C12H12EuNaO12 [C222_1]
functional: r2SCAN+rVV10
dE_g/dP: 28.3 meV/GPa
calculated band gap volume deformation potential: -0.93 eV
calculated dE_g^dir/d ln V: -0.93 eV
log-log slope of magnetic moment versus volume: 0.11
bulk modulus B: 32.8 GPa

Sn2PtPdHf2 [Pm]
functional: DFT-r2SCAN
dE_g/dP: 6.4 meV/GPa
calculated band gap volume deformation potential: -0.91 eV
calculated dE_g^dir/d ln V: -1.08 eV
bulk modulus B: 144 GPa

CdSb2 [Pna21]
functional: r2SCAN+rVV10
dE_g/dP: 56.6 meV/GPa
calculated band gap volume deformation potential: -2.27 eV
calculated dE_g^dir/d ln V: -2.28 eV
bulk modulus B: 40.0 GPa

Pt3Ca2O8 [C2/m]
functional: DFT-r2SCAN
dE_g/dP: 9.1 meV/GPa
calculated band gap volume deformation potential: -1.17 eV
calculated dE_g^dir/d ln V: -1.31 eV
bulk modulus B: 128 GPa

Bi16O25 [I-42m]
functional: DFT-r2SCAN
dE_g/dP: 19.5 meV/GPa
calculated band gap volume deformation potential: -0.94 eV
log-log slope of magnetic moment versus volume: 0.17
bulk modulus B: 48.4 GPa

La4NS3Cl3 [P6_3mc]
functional: DFT-r2SCAN
dE_g/dP: -6.2 meV/GPa
calculated band gap volume deformation potential: 0.37 eV
calculated dE_g^dir/d ln V: 0.40 eV
bulk modulus B: 59.9 GPa

CuPdScO4 [Imma]
functional: DFT-r2SCAN
dE_g/dP: -0.4 meV/GPa
calculated band gap volume deformation potential: 0.06 eV
calculated dE_g^dir/d ln V: 0.08 eV
bulk modulus B: 162 GPa

Sr2FeGaO5 [Cmc21]
functional: r2SCAN+U
dE_g/dP: -1.9 meV/GPa
calculated band gap volume deformation potential: 0.20 eV
calculated dE_g^dir/d ln V: 0.20 eV
log-log slope of magnetic moment versus volume: 0.04
bulk modulus B: 101 GPa